Computed values

- Cd₃BeS₂Te₂ (Pm, #6), +0.75% (001) biaxial strain: PBEsol mean electron effective mass 0.12 electron masses
- SrHfGe2O6 (F-43m), on the lattice of SrHfPb2O6: r2SCAN (remark: doubtful) mean electron effective mass 0.44 electron masses
- Li2O (Pnma), at 8 GPa: HSE06 (remark: doubtful: two programs disagree under PBEsol) mean electron effective mass 0.87 electron masses
- Pb2NaCuS2F2 (P-4m2): HSE06 mean electron effective mass 0.41 electron masses
- ordered Mg₀.₅Hg₀.₅Te (Amm2, #38): optB86b-vdW mean electron effective mass 0.04 electron masses
- Sn₃PtS₇Te (R3m, #160), uniaxially strained by +2% along [0001]: vdW-DF-C09 (remark: doubtful) mean electron effective mass 0.72 electron masses
- K₂PdS₂ (Pbam, #55): LDA (VWN) mean electron effective mass 0.75 electron masses
- C₂₇H₂₀OSe₂ (P-1, #2): r2SCAN mean electron effective mass 3.96 electron masses